With CCSD(T) at the basis limit, we obtain for the oxidative addition of the H3Si–F bond to Ga(OH) a dissociation energy of the complex back to reactants of 14.53 kJ/mol, an E(TS) − E(separated reactants) for insertion of 122.54 kJ/mol and an E(products) − E(reactants) of 18.69 kJ/mol.

With r2SCAN, we obtain for As substituting for Ge in plane 3 at the interface of amorphous Ti0.33(Si,Ge)0.67 on Si0.5Ge0.5 (site 4, with 1 Ti, 1 Ge and 3 Si neighbors, sample 4) a dopant-induced volume change of 0.750 Å^3, an energy change remaining after removal of the dopant of 0.00060 eV and a residual volume change after dopant removal (absolute value) of 0.22 Å^3.

Calculations on Ga for Si in plane 1 (site 2, with 1 Ti, 2 Ge and 2 Si as neighbours) at a contact of amorphous Ti0.33(Si,Ge)0.67 on Si0.5Ge0.5, sample 2 with r2SCAN (our DFT code, on VASP's structure) yield an energy change on segregation from the bulk of -0.27 eV and a shift in the Schottky barrier for electrons of 0.160 eV.

Calculations on O adsorbed on monolayer Mo on Rh/Os(0001) with r2SCAN (VASP, free layers: 2, k points: 12, layers: 4) yield a ΔE_ads(O, θ = 1/4 ML) of -4.32 eV, a ΔE_ads(O, 1/4 → 1/2 ML) of -4.23 eV and a differential O adsorption energy from 1/2 to 1 ML of -3.80 eV.

Calculations on O_ads on W(110) (O2 dose 300 L, dosing temperature 600 K) with BEEF-vdW (VASP) yield a differential O adsorption energy at the final coverage of -3.25 eV and a mean adsorption energy of oxygen of -3.70 eV.

Calculations on H3Si–SiH2CH3 bond insertion by BF with CCSD(T) at the basis limit yield an E(TS) − E(separated reactants) for insertion of 105.75 kJ/mol and an E(products) − E(reactants) of -135.13 kJ/mol.

With r2SCAN, we obtain for Al for Ge in the film (site 15, with 5 Ti, 2 Ge and 2 Si as neighbours) at a contact of amorphous Ti0.50(Si,Ge)0.50 on Si0.5Ge0.5, wide sample 4 a dopant-induced volume change of -2.91 Å^3, an energy change remaining after removal of the dopant of 8e-05 eV and a residual volume change after dopant removal (absolute value) of 0.14 Å^3.

With r2SCAN, we obtain for P for Ge in the film (site 4, with 4 Ti, 1 Ge and 2 Si as neighbours) at a contact of amorphous Ti0.62(Si,Ge)0.38 on Si0.5Ge0.5, sample 1 a dopant-induced volume change of -1.37 Å^3, an energy change remaining after removal of the dopant of 0.00012 eV and a residual volume change after dopant removal (absolute value) of 0.27 Å^3.

With r2SCAN (our DFT code), we obtain for O2 on strained Ru(0001) (ε = +2%) with 1/2 ML O* an O2 dissociation energy barrier ΔE‡ of 0.00 eV, an O2 dissociative adsorption energy E_ads of -4.04 eV and a Φ before O2 adsorption of 5.74 eV.

With HSE06 with spin–orbit coupling, we obtain for In_Si at the a-Ti0.50Si0.50/Si contact (sample 15, plane 2, site 4, neighbours: 1 Ti, 4 Si) an energy change on segregation from the bulk of -1.33 eV and a shift in the Schottky barrier for electrons of 0.122 eV.

With ωB97M-V (PySCF), we obtain for H3Ge–NH2 bond insertion by AlH a dissociation energy of the complex back to reactants of 58.73 kJ/mol.

Calculations on P migrating along O-Si⁴⁺-O in a-SiO2 (model D, around site 128, Si-O-Si angles 150° and 133°) with r2SCAN (CP2K, relaxed, force limit: 0.015) yield a final-state energy relative to the initial state of the hop of -1.79 eV.

Calculations on O2 on V(110), with oxygen at 3/8 ML, away from the pair with HSE06 (VASP) yield an O2 dissociation energy barrier ΔE‡ of 0.04 eV, an O2 dissociative adsorption energy E_ads of -9.28 eV and a Φ before O2 adsorption of 4.88 eV.

Calculations on the Ru (31-40) GB + S interstitial (site #1) with LDA (VASP, on a learned potential's structure, mesh ang: 32) yield a segregation energy per defect of -2.44 eV.

With a tunnelling model on HSE06 with spin–orbit coupling, we obtain for Al_Si in the film at the a-Ti0.62Si0.38/Si interface (sample 1, site 5, neighbors: 6 Ti, 2 Si) a log10 of the specific contact resistivity in Ω·cm² of -8.56.

With r2SCAN, we obtain for a Σ5(310) tungsten grain boundary with co-segregated interstitial silicon (site 1) and interstitial carbon (site 3) a segregation energy per defect of -1.71 eV, a grain boundary excess energy of -1.05 J/m^2 and an excess volume per unit grain boundary area of 1.59 Å.

With r2SCAN (VASP, unrelaxed, k points: 4, spin orbit: False), we obtain for Sb for Ge in the film (site 3, with 1 Ti and 3 Ge as neighbours) at a contact of amorphous Ti0.50(Si,Ge)0.50 on Si0.5Ge0.5, sample 11 an energy change on segregation from the bulk of -1.66 eV and a shift in the Schottky barrier for electrons of -0.143 eV.

With MP2 (PySCF), we obtain for the oxidative addition of the ClH2Si–Cl bond to SiCl2 a dissociation energy of the complex back to reactants of 14.65 kJ/mol, an E(TS) − E(separated reactants) for insertion of 35.39 kJ/mol and an E(products) − E(reactants) of -145.03 kJ/mol.

With r2SCAN, we obtain for a Σ27(115) CSL boundary in rhodium with an interstitial B atom in void 1 an excess volume per unit grain boundary area of 0.503 Å and a specific resistance AR of 0.421 fΩ m².

With RPA (VASP, free layers: 2, layers: 4), we obtain for chemisorbed oxygen on Pt(111) with -0.5% lattice strain a differential O adsorption energy from 1/2 to 1 ML of 0.62 eV.

Calculations on the C diffusion hop along (NH)_O–Si⁴⁺–(NH)_O in Si(001)/SiO2 interface model A at a strain of -3.0% (around site 4, ∠Si–O–Si = 126° and 162°) with HSE06 (VASP, on relaxed structures, test path: True) yield an activation barrier E_a for the diffusion jump of 2.96 eV.

Calculations on the Mo Σ7(123) GB co-doped with S (interstitial site 1) and O (tight substitutional site) in a 2× cell with PET-MAD (a learned potential, grain ang: 16, relaxed ang: 11) yield a segregation energy per defect of -1.93 eV, a grain boundary excess energy of 0.0800 J/m^2 and an excess volume per unit grain boundary area of 0.661 Å.

Calculations on atomic oxygen on the Ti(0001) surface with PET-MAD (a learned potential) yield a ΔE_ads(O, θ = 1/4 ML) of -7.18 eV, a ΔE_ads(O, 1/4 → 1/2 ML) of -7.10 eV, a differential O adsorption energy from 1/2 to 1 ML of -6.34 eV and a perpendicular O vibrational frequency at 1/4 ML of 492 cm^-1.

With r2SCAN (CP2K, on a learned potential's structure, mesh ang: 28, transmission mesh ang: 130), we obtain for a Σ = 13 (510) copper grain boundary with O inserted into interstice 1 a specific resistance AR of 0.508 fΩ m².

With LDA (CP2K, unrelaxed, basis: double-ζ polarised, mesh ang: 28, transmission mesh ang: 130), we obtain for a clean Σ9(114) boundary in molybdenum a specific resistance AR of 0.877 fΩ m².

With r2SCAN (our DFT code, on a learned potential's structure, mesh ang: 32, spin orbit: True), we obtain for a Σ9(114) grain boundary in W, second form, with Cl for its roomy atom a segregation energy per defect of -2.55 eV.

With r2SCAN, we obtain for a Σ19(116) grain boundary in W, second form, with H for its roomy atom a segregation energy per defect of 1.28 eV, a grain boundary excess energy of 3.71 J/m^2, an excess volume per unit grain boundary area of 0.483 Å and a specific resistance AR of 1.653 fΩ m².

Calculations on the Rh Σ11(332) grain boundary with C at interstitial site 1 with HSE06 (our DFT code, on a learned potential's structure, coarse mesh) yield a segregation energy per defect of -0.0900 eV.

With HSE06, we obtain for the interfacial As diffusion step in Si(110)/SiO2 (model E, entry 30, path Si⁰→Si²⁺→O, r(Si-Si) = 2.35 Å, θ(Si-O-Si) = 138°, strain = +1.0%) an activation barrier E_a for the diffusion jump of 1.20 eV.

Calculations on O* on +2%-strained Cu_ML/Ir/Cu(111) with the mean of r2SCAN and BEEF-vdW (remark: a layer is far from its own lattice) yield a ΔE_ads(O, θ = 1/4 ML) of -2.03 eV, a ΔE_ads(O, 1/4 → 1/2 ML) of -0.37 eV and an E(swapped) − E(unswapped) for the top two layers under oxygen of 0.061 eV/atom.

Calculations on an atom of boron inserted among 1 Ti, 2 Ge and 1 Si neighbours in a void of the amorphous Ti0.50(Si,Ge)0.50 contact film on Si0.5Ge0.5 (sample no. 4, site no. 3) with HSE06 with spin–orbit coupling yield an energy change on segregation from the bulk of -0.91 eV and a shift in the Schottky barrier for electrons of 0.187 eV.

With r2SCAN, we obtain for an atom of selenium inserted among 4 Ti, 2 Ge and 1 Si neighbours in a void of the amorphous Ti0.62(Si,Ge)0.38 contact film on Si0.5Ge0.5 (sample no. 4, site no. 1) a dopant-induced volume change of 14.4 Å^3, an energy change remaining after removal of the dopant of 0.00038 eV and a residual volume change after dopant removal (absolute value) of 0.032 Å^3.